Simulation summary

Compound, System, Theory, Mo-N bond length to the leaving ligand in the reactant [Å], Total WMBO to the leaving ligand, Relaxed bond force constant k_relaxed for the bond that dissociates [N/m], QTAIM charge of the leaving ligand in the reactant [e], Electronic dissociation energy to unrelaxed fragments [kJ/mol]
gas-phase reaction MoO(NMe2)4 → MoO(NMe2)3 + NMe2, -, PBE0-D3(BJ), 2.020, 0.81, 265, -0.42, 263
gas-phase reaction Mo(CO)5(NCMe) → Mo(CO)5 + MeCN, NCMe: acetonitrile, PBE0-D3(BJ), 2.179, 0.38, 124, -0.03, 136
the gas-phase reaction Mo(CO)5(N2) → Mo(CO)5 + N2, -, PBE0-D3(BJ), 2.138, 0.44, 125, -0.16, 97
gas-phase reaction MoCl5(NH2Me) → MoCl5 + MeNH2, -, PBE0-D3(BJ), 2.295, 0.38, 107, 0.18, 169